According to HSE, BaO<sub>2</sub> (Immm) has a unit-cell edge length a of 4.456 Å, a lattice constant b of 4.702 Å, a c-axis lattice parameter of 5.232 Å, a D<sub>calc</sub> of 5.130 g/cc, a ⟨d<sub>NN</sub>⟩ of 1.891 Å and an avg. distance from Ba to its 8 NNs of 2.734 Å. Measurements on BaO2 (tetragonal, I4/mmm) find a density of 5.43 g/cm³. At the r2SCAN+D3(BJ)+SOC level, the SrZnSb<sub>2</sub> (100) surface (I4/mmm) (10.9 Å film) (remark: doubtful: it includes the strain energy of another functional's geometry) shows a surface formation energy of 0.8 J/m². At the SG4 level, Ti<sub>5</sub>Mo<sub>3</sub> (Pmm2) shows an E<sub>form</sub> of 0.0 eV/atom. At the PBEsol+DMFT level, ZnVO3 (Pnma) shows a theoretical electronic band gap of 0.0 eV. At the r²SCAN level, Ru<sub>2</sub>Co<sub>2</sub>Cu<sub>4</sub>Al<sub>7</sub>Cd (I4mm) (close pair) shows a unit-cell edge length a of 5.939 Å, a c-axis lattice parameter of 23.57 Å and a minimum Cd–Cd separation of 2.888 Å. According to HSE, neutral V<sub>Mo</sub> in MoCo<sub>2</sub>Al (P4/mmm) (32-atom cell, from the pure elements) (remark: doubtful: it includes the strain energy of another functional's geometry) has a formation energy E<sub>f</sub> of 4.0 eV. At the EAM (force field) level, Ni<sub>2</sub>CuAg<sub>5</sub>Al<sub>2</sub> (Pm) shows a G<sub>H</sub> of 35.43 GPa, a Young's modulus (Voigt–Reuss–Hill average) of 96.51 GPa, a highest Gamma-point phonon wavenumber of the calculated cell of 293.5 1/cm, a mixing energy relative to NiCu<sub>3</sub>Al and NiAg<sub>3</sub>Al in the R3m structure of 15.92 meV atom⁻¹, a ν<sub>H</sub> of 0.362 and a polycrystalline longitudinal sound velocity of 4.441 km/s. At the MACE-MPA-0 (machine-learned potential) level, ZrNbAlC (P-3m1) shows a bulk modulus K of 138 GPa.